DFT results

- CsRbPdSe$_2$ (No. 12): HSE06 calculated electronic band gap 1.91 eV
- RuFeSi (Cmcm), (100) surface, 3.8 Å film: LDA calculated electronic band gap 0.00 eV
- Al$_3$Ga$_2$N$_3$As$_2$ (No. 5): PBEsol E$_{form}$ -0.56 eV/atom
- Li$_3$As (0001) (No. 194), 11.7-Å-thick slab: PBEsol+D3(BJ) surface energy γ 0.89 J m⁻²
- Mo$_2$VSnS$_8$ (No. 156), In substituting for Mo (In$_{Mo}$) (site 1 of 2), substituted fraction x = 1/6: r2SCAN D(E) averaged from about 0.4 eV below to about 0.4 eV above E$_F$ 0.243 states/eV per atom, spin polarisation in the vicinity of the Fermi level 7.34 %, largest local spin magnetic moment μ$_{spin}$ 1.107 Bohr magnetons
- Mg$_5$Zr$_4$, (101)-cut slab, film thickness ca. 8 Å, Miller indices {103} in the underlying tetragonal lattice, Zn substitution at the outermost Mg positions: r2SCAN work function Φ 3.79 eV
- Ba3SrSnS5 (Cm): r2SCAN average distance from Sr to its 6 nearest neighbors 3.059 Å, average distance from Ba to its 6 nearest neighbors 3.170 Å
- BaRh2F12 (P-1), sheet, 1 layer: HSE06+D3(BJ) E$_{vac}$ − E$_{VBM}$ 10.37 eV